Simulation summary

According to HSE06 on r2SCAN geometries, AlSb (F-43m) with Si on 3.12% of the Sb sites (5.4×10²⁰ cm⁻³) (periodic array of neutral dopants, at the undoped r2SCAN+rVV10 lattice, no spin-orbit coupling) (remark: this method missed its lab check) has an optical effective mass of the holes of 0.414 m_e and a unscreened plasma energy of 1.34 eV.

At the r2SCAN level, GaAs (F-43m) at a substitutional Ca doping level of 6.9×10²⁰ cm⁻³ (Ga-site dopant fraction x = 3.12%) (neutral dopants in a periodic supercell, undoped r2SCAN lattice parameters, without SOC) (remark: the same calculation in HSE06 missed its lab check; the mass is rough, as the band is strongly mixed) shows an optical effective mass of the holes of 0.561 m_e and a unscreened plasma energy of 1.30 eV.